Calculated properties

theta-Al2O3 (C2/m), hydrogen interstitial (H_{i}), ground-state configuration along the migration path
functional: r2SCAN
remark: not checked against measurements
relaxation volume at charge -1, Fermi level at the top of the valence band: 5.7 Å3
relaxation volume (charge state -1, electron reservoir at the CBM): -1.5 Å3

one Co atom on free-standing graphene with a 21.8° tilt boundary of pentagons and heptagons
functional: RPBE on r2SCAN+rVV10 geometries
remark: not checked against measurements; assumes that the spin changes freely
energy barrier for passing through the monolayer from the landing site: 3.48 eV

amorphous InGaZnO4 of low density (5.53 g/cm³), In atom (with a share of the trapped electrons; neighbours O at 2.12, 2.18, 2.25 and 2.41 Å; nearest metal In at 2.84 Å; 1.97 Å from the defect) at an O vacancy holding one H (charge -1; as H on metal; the missing O was bonded to 4 In; nearest metals In at 1.9 Å, In at 2.0 Å, In at 2.5 Å, In at 2.7 Å and Ga at 3.6 Å)
functional: HSE06 ΔSCF on r2SCAN geometries
remark: not checked against measurements; a learned potential made the glass; metals trap two of the electrons, and in HSE06 such forms are almost never as stable as charge +1; includes a lasting rearrangement of the glass; without the cell's charged background, about 0.2 eV higher per unit of positive charge
In 3d BE shift vs. mean In BE of the defect-free film: -0.34 eV

RuF5···H pre-reaction complex for gas-phase abstraction leading to RuF4 + HF, quintet
functional: PBE0-D3(BJ)//ωB97X-D3(BJ) (ωB97X-V for some structures)
remark: not checked against measurements
ΔH(298 K) relative to separated reactants: -35.9 kJ mol⁻¹

amorphous In-Ga-Zn-O (In:Ga:Zn = 10:1:1), O atom (bonded to 3 In; 3.06 Å from the defect) at an O vacancy holding one H (charge +1; as H on metal; the missing O was bonded to 2 In, 1 Ga and 1 Zn; nearest metals In at 2.1 Å, Zn at 2.2 Å, In at 2.2 Å, Ga at 2.4 Å and In at 3.6 Å)
functional: r2SCAN
remark: not checked against measurements; a learned potential made the glass; without the cell's charged background, about 0.2 eV higher per unit of positive charge; with the core hole its sign may differ
initial-state O 1s core-level binding energy shift relative to the O average in the defect-free film: -0.20 eV
initial-state chemical shift of the O 1s XPS binding energy from the same atom's defect-free value: 0.11 eV

the gas-phase dissociative electron attachment e⁻ + SiMe2(OSiMe3)2 → CH3Si(O)(CH3)OSi(CH3)3⁻ + SiMe3, parent molecule: octamethyltrisiloxane
functional: B2GP-PLYP-D3(BJ)//ωB97X-D3(BJ)
remark: not checked against measurements
thermochemical onset at 0 K: 2.66 eV

CCCHCHCHCO/Cu(111)
functional: rev-vdW-DF2
remark: this method missed its lab check
formation energy referenced to gas-phase CH4, H2O and H2: 9.84 eV

gas-phase ion-pair formation e⁻ + InMe(SiMe3) → InMe⁻ + SiMe3⁺ + e⁻
functional: r2SCAN-D4//ωB97X-D3(BJ)
remark: not checked against measurements
thermochemical onset at 0 K: 7.09 eV

V_O–H complex near the a-HfO2/a-In2O3 interface, 2.0 Å from interface 1 on the amorphous HfO2 side
functional: HSE06
remark: one site in one model; shallow levels aren't counted; the passivant doesn't stay bonded at the defect
Fermi-level-independent charge state in the band gap of amorphous In2O3: 3 e

one Li atom on defect-free freestanding single-layer 1H-MoTe2, at its adsorption site
functional: r2SCAN+rVV10
net atomic charge of Li from Bader analysis: 0.90 e
nearest-neighbor Li–Te distance: 2.68 Å

Nb2N (P-31m), Cu solute, rich conditions defined by equilibrium with the elemental solids or by vacancy formation energies falling to zero, other intermetallic or compound phases disregarded
functional: PBEsol on r2SCAN geometries
remark: not checked against measurements
equilibrium interstitial diffusion activation energy Q in the Nb-rich limit, measured from its lowest-energy site: 2.78 eV
equilibrium interstitial diffusion activation energy Q in the N-rich limit, measured from its lowest-energy site: 4.39 eV

interstitial Hf in amorphous W2N, seeded in the largest open-volume sites and relaxed, site-averaged
functional: PBEsol on r2SCAN geometries
remark: the same calculation in r2SCAN missed its lab check; a learned potential made the glass; single hops understate the barrier to diffusion
Em of the easiest single hop: 2.34 eV
transition-state solution energy for the easiest hop, relative to bulk hafnium: 0.73 eV

amorphous In-Ga-Zn-O (In:Ga:Zn = 1:2:1), Zn atom (bonded to 4 O; 3.85 Å from the defect) at an O vacancy (charge 0; the missing O was bonded to 1 In and 2 Ga; nearest metals In at 1.6 Å, Ga at 1.7 Å, Ga at 2.1 Å, Ga at 3.5 Å and Ga at 3.7 Å)
functional: r2SCAN
remark: not checked against measurements; a learned potential made the glass; with the core hole its sign may differ
initial-state Zn 1s core-level binding energy shift relative to the Zn average in the defect-free film: -0.52 eV
initial-state chemical shift of the Zn 1s XPS binding energy from the same atom's defect-free value: -0.27 eV

isolated Cu adatom on Au(111) under 3% biaxial compressive strain
functional: r2SCAN+rVV10
nearest Au neighbor distance in the transition-state geometry of the most favorable hop: 2.45 Å
height above the topmost atom of the clean surface at the saddle point of the lowest-barrier hop: 1.80 Å
Bader charge at the transition state for the most favourable hop: 0.34 e
magnitude of the adatom's Hirshfeld magnetic moment (spin only) at the easiest hop's transition state: 0.00 Bohr magnetons

amorphous In-Ga-Zn oxide (In:Ga:Zn = 1:3:6), Ga atom (bonded to 4 O; 3.89 Å from the defect) at interstitial H (charge -1; as a hydroxyl; nearest metals Zn at 2.3 Å, Zn at 2.4 Å, Ga at 2.4 Å, Zn at 2.7 Å and Zn at 2.9 Å)
functional: LAK on r2SCAN geometries
remark: such values missed their lab check; a learned potential made the glass; metals trap two of the electrons, and in HSE06 such forms are almost never as stable as charge +1
⁷¹Ga quadrupolar coupling constant C_Q: 23.5 MHz

monoclinic HfO2 (P2_1/c), substitutional copper on the hafnium site (CuHf), charge -2, spin 1/2, about C1 symmetry, nucleus: O with 1 Cu at 1.93 Å and 2 Hf at 2.01 to 2.08 Å, 1.93 Å from the atom with the most spin
functional: r2SCAN on HSE06 geometries
remark: in a test radical the isotropic part was over 25% off the all-electron value
isotropic hyperfine interaction with the oxygen-17 nucleus: -50.6 MHz
A_dip(¹⁷O) (A∥ = A_iso + 2A_dip): -14.6 MHz

clean (110) facet of Mo, MoCl5 adsorbed on a full inhibitor layer of pivalic acid (bound by tBuCOOH → C5H9O* + O* + ½ H2; 2.6 per nm²), at a gas pressure of 10 Pa, in a 1.54 nm² simulation cell
functional: transition-state theory on rev-vdW-DF2//r2SCAN+rVV10
remark: not checked against measurements; it binds more strongly between the inhibitors; the adsorbed precursor is ionized, so this holds only at about one per cell; with estimated vibrations
log₁₀ of the equilibrium fractional surface coverage of the undissociated molecule at 400 °C, reactions excluded: -7.8

β-Ga2O3 (C2/m), As on O's site, charge +2, spin 1/2, on the O site with 3 Ga at a mean 1.91 Å, about C1 symmetry, nucleus: As with 1 O at 1.83 Å and 2 Ga at 2.31 to 2.48 Å, part of the defect and with the most spin
functional: HSE06
remark: this charge is never the stable one; the isotropic part lacks core polarization; in a test radical the isotropic part was over 25% off the all-electron value
principal HFCC A(⁷⁵As), smallest in magnitude: -175 MHz
⁷⁵As principal hyperfine coupling constant of intermediate magnitude: -186 MHz
largest-magnitude principal value of the ⁷⁵As hyperfine tensor: 539 MHz

gaseous Nb(OEt)⁻, quartet, anion of: ethoxoniobium
functional: ωB97X-D3(BJ)
R_Nb–O: 1.950 Å

tetragonal P42/nmc HfO2 with Lu substituting 12.5% of the cation sites and charge-compensating vacancies on 3.12% of the O sites, cell and ions relaxed to zero stress, single Hf28Lu4O62 SQS cell
functional: PBEsol
remark: not checked against measurements; the tetragonal cell is distorted, and is tetragonal only on average
⟨ε∞⟩: 5.06

a shorted capacitor of wurtzite AlN (0001) between IrAl(110) electrodes, 8 cation planes thick, CsCl-type IrAl strained to fit the film, abrupt single-domain model, polarized from bottom to top, with one N moved from the film's outermost layer into the electrode at the top interface, one per 83 Å², neutral cell, planes counted from the interface that the polarization points away from
functional: r2SCAN+rVV10
remark: not checked against measurements; the electrode is strained by up to 5.8%
N(EF) in cation plane 7: 0.014 per eV per cation
N(EF) in cation plane 8: 0.028 per eV per cation

reaction star-C4* → CCC* + C* on Al-terminated γ-TiAl(110), star-C4: three bare carbon atoms around a fourth
functional: optB88-vdW//rev-vdW-DF2
remark: the same calculation in rev-vdW-DF2 missed its lab check
transition-state energy relative to the adsorbed reactant: 1.04 eV

silicon (100)-(2×1) with a single chlorine on each dimer atom, etch step (*Ge)2SiCl2 + Cl2(g) → (*Ge)SiCl3 + *GeCl (Cl2 breaking the Si-Ge back bond; once the site has reacted with 1 Cl2; Ge in place of three of the site's Si neighbours), 1.18 nm² surface cell
functional: transition-state theory on r2SCAN+rVV10
remark: this method missed its lab check on barriers; a lower path may exist; includes the strain of a crowded layer
log10 r (r in s⁻¹ per free site) from the gas phase at 1 Torr, 25 °C: -5.1
log10 r (r in s⁻¹ per free site) from the gas phase at 1 Torr, 250 °C: -2.0
log10 r (r in s⁻¹ per free site) from the gas phase at 1 Torr, 600 °C: -0.1
log10 k (k in s⁻¹) at 25 °C, starting from the adsorbed state: 1.2
log10 k (k in s⁻¹) at 250 °C, starting from the adsorbed state: 5.7

gas-phase reaction SiCl3(OiPr) → SiCl3(OH) + propene
functional: r2SCAN-D4//PBE0-D3(BJ)
remark: not checked against measurements
HTS − H_reactants at 298 K, single step: 201.2 kJ mol⁻¹

C2/m β-Ga2O3 with 4.17% Zr-for-Ga substitution (1.6×10²¹ dopants per cm³), neutral impurity under periodic boundary conditions, site surrounded by 6 O, site-symmetry group m (Cs), cell held at the undoped r2SCAN lattice, without spin-orbit coupling
functional: TASK on r2SCAN geometries
remark: not checked against measurements
εF − εc for the undoped host with a jellium background at matched electron concentration: 1.288 eV

clean TiN(100) surface, I atom (bonded to C, and to Ti of the surface) of intact adsorbed EtI, at a coverage of 0.86/nm²
functional: RPBE ΔSCF on r2SCAN+rVV10 geometries
remark: not checked against measurements
core-level I 3d5/2 binding-energy shift (relative to I bonded to C in gaseous EtI, after adding the adsorbate-free surface's work function): -3.00 eV

uncovered (0001) face of ruthenium, Mo atom (bonded to 2 O and 2 Cl, and to Ru of the surface) of intact adsorbed MoO2Cl2, at a coverage of 0.99/nm²
functional: r2SCAN ΔSCF on r2SCAN+rVV10 geometries
remark: not checked against measurements; partly dissociated, with a bond stretched by over 18%; at best metastable, as a reacted form is lower; less sure for a transition metal in a compound
chemical shift of the molybdenum 3d5/2 binding energy relative to Mo with 2 O and 2 Cl neighbours in MoO2Cl2 vapour, with the surface's pre-adsorption work function added: -5.50 eV
ΔE_initial(Mo 3d5/2) relative to Mo bonded to 2 O and 2 Cl in MoO2Cl2(g), after adding the work function Φ of the adsorbate-free surface: -1.60 eV
final-state (screening) part of the Mo 3d5/2 shift (relative to Mo bonded to 2 O and 2 Cl in gaseous MoO2Cl2, after adding the adsorbate-free surface's work function): -3.90 eV

an isolated pair of neutral Al and Cr atoms, lowest electronic state found, head-on collision, by centre-of-mass energy
functional: scalar-relativistic ωB97M-V
remark: not checked against measurements
turning-point distance for a collision energy of 1 eV: 1.931 Å
turning-point distance for a collision energy of 3 eV: 1.746 Å
turning-point distance for a collision energy of 10 eV: 1.440 Å
turning-point distance for a collision energy of 30 eV: 1.169 Å
turning-point distance for a collision energy of 100 eV: 0.908 Å
turning-point distance for a collision energy of 300 eV: 0.656 Å

rutile TiO2 with 5.2 substitutions per nm² (2 Cl for one O) on its originally clean (110) facet, removal of one surface atom as TiCl4(g), 1.15 nm² surface cell
functional: HSE06//r2SCAN+rVV10
remark: not checked against measurements; a rebuilt layer, which a real surface needn't reach; an upper bound; sensitive to the slab's thickness
ΔE_removal at the most favorable site found, with any ligands drawn from the surface: 1.47 eV

ruthenium adatom on a free-standing trigonal-prismatic (2H) MoS2 monolayer
functional: rev-vdW-DF2
remark: such values missed their lab check
donor level (1+/0) above Ev: 0.35 eV
donor level (1+/0) below Ec: 1.37 eV
vacuum-aligned ε(+1/0): -5.81 eV
acceptor level (0/1-) above Ev: 1.40 eV
acceptor level (0/1-) below Ec: 0.33 eV
vacuum-aligned ε(0/-1): -4.76 eV

m-Hf0.5Zr0.5O2 (space group P21/c) with substitutional Y at 3.12% and Gd at 3.12% of cation sites plus charge-compensating vacancies at 1.56% of O sites, cell and ions relaxed to zero stress, single Hf15Zr15YGdO63 SQS cell
functional: LDA
remark: not checked against measurements
minimum pseudocubic lattice parameter: 5.105 Å
intermediate edge length of the pseudocubic cell: 5.167 Å
largest pseudocubic lattice parameter: 5.258 Å

Al substituting for Ni at the coincidence interface of NiAl(110) with two sheets of graphene, most stable site, one antisite atom per 1.04 nm², matched at 9:20 surface cells, rotated by 30°, graphene strained by 0.8% and -1.2%
functional: r2SCAN+rVV10
remark: an idealized interface, with no sites tried inside the graphene
nearest-neighbor Al-Al separation around the Al antisite: 2.64 Å
nearest-neighbour Al-Ni distance of the antisite atom: 2.70 Å
nearest-neighbour Al-C distance of the antisite atom: 3.35 Å
AIM charge of the Al antisite: 0.18 e
volume of the Voronoi polyhedron around the Al antisite atom: 18.0 Å3